Calculated properties

We ran HISS on orthorhombic Rb5Au3O2 (Pbam) and found that its calculated band-gap energy is 2.30 eV.

When Ge on the C site (next to 3 Nb and 1 Si) in trigonal NbMo2SiC4 (P3m1) (1 out of 16) is calculated with PET-OMAD-S (machine-learned potential), the substitutional energy is 1.26 eV.

We ran HSE on a neutral Pt monovacancy (next to 8 Pt and 4 Y) in tetragonal YHfPt6 (P4/mmm) (32-atom cell, chemical potentials of the pure elements) (remark: doubtful: it includes the strain energy of another functional's geometry) and found that its ΔE_f is 2.00 eV.

We ran r²SCAN on a neutral Fe vacancy in Y3Fe2B2N3 (I4/mmm) (50-atom cell) and found that its average outward displacement of the defect's nearest neighbors is 0.109 Å and its maximum atomic displacement in the host lattice is 0.131 Å.

We ran PET-OMat-S (machine-learned potential) on tetragonal Rh3CoGa4 (110) (P4/mmm) (10.5 Å slab) and found that its surface energy is 1.14 J/m2.

We ran optB88-vdW on W on the Re site in cubic NaReF6 (Fm-3m) (1 out of 4) and found that its D(E) averaged from about 0.4 eV below to about 0.4 eV above E_F is 0.582 states/eV per atom, its spin polarisation near the Fermi level is 64.50 %, its total spin moment per cell is 6.443 Bohr magnetons and its largest single-site spin moment (m_max) is 1.523 Bohr magnetons.

When tetragonal ScPd7Ga2 (I4/mmm) is calculated with GGA-PBEsol, the E_f is -0.66 eV per atom.

We ran HSE on tetragonal TiV5Mo2 (I4/mmm) and found that its D(E) averaged from about 0.4 eV below to about 0.4 eV above E_F is 1.107 states/eV per atom.

We ran HSE on Br on the O site in hexagonal perovskite BaNiO3 (dopant: Br, 8.33%) and found that its unit-cell edge length a is 5.821 Å, its c lattice constant is 4.957 Å, its mean dopant-site bond length (CN = 2) is 2.607 Å and its relative variation of the volume per atom is 10.35 %.

We ran LDA on a neutral Se monovacancy (site 4 of 5) in triclinic Ti3Se5 (P-1) (32 atoms/cell) and found that its D(E) averaged from about 0.4 eV below to about 0.4 eV above E_F is 0.784 states/eV per atom.

We ran r²SCAN on a (100) film of CoSe2 (about 9 Å thick) and found that its vacuum work function is 5.25 eV.

We ran r2SCAN+SOC on V6Nb (R-3) and found that its D(E) averaged from about 0.4 eV below to about 0.4 eV above E_F is 1.490 states/eV per atom.

When orthorhombic Mg8Pt2Bi3 (Cmmm) is calculated with BLYP (remark: doubtful: it includes the strain energy of another functional's geometry), the E_f is -0.45 eV per atom.

When I substituting for Se (site 1 of 8) in Hf3Ta2S2Se8 (P1) (1 in 16) is calculated with HSE06+D3(BJ), the D(E) averaged from about 0.4 eV below to about 0.4 eV above E_F is 0.141 states/eV per atom.

When tetragonal Ta2NbSi2 (P4/mbm) is calculated with PET-OMAD-S (machine-learned potential), the lowest zone-centre optic mode frequency (negative when imaginary) is 82.87 1/cm.

When P on the N site (3-fold site) in hexagonal BaHf3N4 (P63/mmc) (1 out of 24) is calculated with r²SCAN, the unit-cell edge length a is 3.293 Å, the c lattice constant is 23.48 Å, the mean dopant-site bond length (CN = 3) is 2.504 Å and the relative variation of the volume per atom is 2.389 %.